First-principles data

Q: What does LAK on r2SCAN+rVV10 geometries give for substitutionally doped 2H-WS2 (P63/mmc, Cl on S, site fraction 6.25%, N_Cl = 2.3×10²¹ cm⁻³) (bulk van der Waals crystal, ordered neutral dopants, lattice fixed at undoped-host r2SCAN+rVV10 values, 3m site, without spin-orbit coupling) (remark: not checked against measurements; another form is close in energy, and other methods may prefer it; its carriers are neither clearly free nor bound)?
A: The change in energy on doping of the lowest component of the split majority-spin conduction band edge is -0.591 eV, the spectral weight of the lowest CBM-derived majority-spin level is 18 %, the doping-induced shift of the second-lowest majority-spin CBM sublevel is -0.238 eV, the spectral weight of the second-lowest level into which the conduction band edge splits, majority spin is 32 %, the ΔE on doping of the third-lowest level into which the CB edge splits, majority spin is -0.149 eV and the majority-spin spectral weight of the third-lowest split conduction-band-edge level is 26 %.

Q: What does DFT-r2SCAN give for ZnTe (F-43m) at a substitutional In doping level of 5.6×10²⁰ cm⁻³ (Zn-site dopant fraction x = 3.12%) (periodically arranged neutral impurities, cell dimensions from r2SCAN+rVV10 for the undoped crystal, no spin-orbit interaction) (remark: not checked against measurements; its carriers are neither clearly free nor bound; the conduction band edge is ill-defined)?
A: The shift upon doping of the lowest component of the split minority-spin CBM is -0.143 eV, the spectral weight of the lowest minority-spin CBM-derived level is 53 %, the doping-induced shift of the second-lowest level of the split conduction band edge (minority spin) is 0.076 eV and the minority-spin spectral weight of the second-lowest CBM sublevel is 45 %.

Task: estimate the HSE06 on r2SCAN geometries result for InSb (F-43m) with O on 6.25% of the Sb sites (9.0×10²⁰ cm⁻³) (periodic array of neutral dopants, at the undoped r2SCAN+rVV10 lattice, no spin-orbit coupling) (remark: not checked against measurements; its carriers are neither clearly free nor bound; the conduction band edge is ill-defined).
Answer: energy of the lowest split conduction-band-edge level in the doped crystal relative to the undoped edge -1.163 eV, spectral weight of the lowest level of the split conduction band edge 54 %, ΔE of the second-lowest split CBM level (doped minus undoped) 1.175 eV and unfolded spectral weight of the second-lowest component of the split conduction band minimum 40 %

Q: What does TASK on r2SCAN geometries give for Te-doped diamond (Fd-3m) with [Te] = 2.8×10²¹ cm⁻³ (1.56 at.% on C sites) (non-SOC calculation, ordered array of charge-neutral dopants, undoped r2SCAN cell parameters, dopant point group 3m) (remark: not checked against measurements; another form is close in energy, and other methods may prefer it; the conduction band edge is ill-defined)?
A: The energy of the lowest split conduction-band-edge level in the doped crystal relative to the undoped edge is -0.881 eV, the spectral weight of the lowest level of the split conduction band edge is 31 %, the ΔE of the second-lowest split CBM level (doped minus undoped) is -0.158 eV, the unfolded spectral weight of the second-lowest component of the split conduction band minimum is 47 %, the shift ΔE of the third-lowest CBM-derived level upon doping is 0.250 eV and the percentage spectral weight of the third-lowest split CBM level is 14 %.